Calculated properties

transition-state theory on optB88-vdW//r²SCAN+rVV10 gives bis(hexafluoroacetylacetonato)copper adsorbed on amorphous SiO2 surface bearing 4.1 OH groups per nm² (2.90 nm² cell, gas at 10 Pa) (remark: not checked against measurements; one patch of a glass that a learned potential made; the slab has a lower form) a log10 of the equilibrium fractional coverage by the intact molecule, ignoring reactions (250 °C) of -0.5. transition-state theory on r²SCAN+rVV10 predicts that the reaction Ru(tmm)(CO)3 → C7H5O3Ru* + H* (by C-H scission; Ru(tmm)(CO)3 = tricarbonyl(trimethylenemethane)ruthenium) at a full inhibitor layer of ethanol (bound by EtOH → C2H5O* + ½ H2; 5.9 per nm²), less one molecule per cell, on clean Mo(110) (1.54 nm² cell, gas at 10 Pa) (remark: not checked against measurements; a lower path may exist; from a constrained structure, not a true saddle; the inhibitors move aside, over an unknown barrier; the reference layer relaxed to a lower form; the top may be a constrained point on the way into the layer; with estimated vibrations) has a log10 of the prefactor of the reaction from the adsorbed state in s⁻¹ (250 °C) of 14.5 and a log10 of the rate constant of the reaction from the adsorbed state in s⁻¹ (250 °C) of 4.2.